Computed values

compound  symmetry  case  theory  isomer shift (IS) at the Sb site relative to InSb [mm/s]  Sb quadrupole coupling constant [mm/s]  V_zz(Sb) [×10²¹ V/m²]  electric field gradient asymmetry η at the antimony nucleus
rhombohedral BaPb2Sb2  R-3m, rhombohedral  121Sb Mössbauer parameters  r²SCAN+rVV10  0.09  4.41  -10.1  0.00
orthorhombic Sc4SiCSb  Cmcm, orthorhombic  121Sb Mössbauer parameters  r2SCAN meta-GGA  1.78  3.19  -7.28  0.17
tetragonal LaPd4Sb2  P4_2/mnm, tetragonal  121Sb Mössbauer parameters  r2SCAN meta-GGA  1.58  8.08  -18.4  0.77
monoclinic NaAu2Sb2  C2/m, monoclinic  121Sb Mössbauer parameters  r²SCAN+rVV10  -0.86  -5.24  12.0  0.55
orthorhombic MnSbS2Cl  Pnma, orthorhombic  121Sb Mössbauer parameters  r²SCAN+rVV10  -6.46  9.10  -20.8  0.09
orthorhombic Y4SnCSb  Cmcm, orthorhombic  121Sb Mössbauer parameters  r2SCAN meta-GGA  1.69  3.57  -8.15  0.08
monoclinic La4SiSbS2  P2/m, monoclinic  121Sb Mössbauer parameters  r²SCAN+rVV10  1.08  -0.96  2.19  0.77
tetragonal CsK2SbS4  I-42m, tetragonal  121Sb Mössbauer parameters  r²SCAN+rVV10  2.96  -0.79  1.81  0.00
Sr2Pt4In3Sb  P-4m2  121Sb Mössbauer spectrum  r2SCAN meta-GGA  1.17  4.25  -9.69  0.00
Ca4SbS2  Cmcm  121Sb Mössbauer spectrum  r²SCAN+rVV10  1.48  6.61  -15.1  0.47
BaBi2Sb  C2/m  121Sb Mössbauer spectrum  r²SCAN+rVV10  -1.43  19.02  -43.4  0.17
Fr5Sb2Br12  C2/m  121Sb Mössbauer spectrum  r²SCAN+rVV10  -7.26  0.50  -1.14  0.15
monoclinic SnSbTe4  C2/m, monoclinic  121Sb Mössbauer parameters  r²SCAN+rVV10  -4.31  -3.53  8.04  0.13
orthorhombic Sr5Bi2Sb2  Cmce, orthorhombic  121Sb Mössbauer parameters  r²SCAN+rVV10  0.71  -20.27  46.2  0.04
trigonal Au2SbTe2  P-3m1, trigonal  121Sb Mössbauer parameters  r²SCAN+rVV10  -2.40  -1.62  3.70  0.00
tetragonal La5Rh2Sb  I4/mcm, tetragonal  121Sb Mössbauer parameters  r2SCAN meta-GGA  1.42  0.52  -1.19  0.00